DFT results

Calculations on Ce-substituted Pca2₁ ZrO₂, 6.25% of cation sites (in-plane cell vectors of the polar phase's (001) plane scaled by +2% biaxial strain, own orientation of lowest energy, one special quasi-random Zr₃₀Ce₂O₆₄ cell) with r2SCAN+rVV10 yield an effective coordination number of Ce of 6.7, a mean bond length around Ce of 2.278 Å, an effective coordination number of Zr of 6.6, a mean bond length around Zr of 2.155 Å, an effective coordination number of O of 3.3 and a mean bond length around O of 2.161 Å.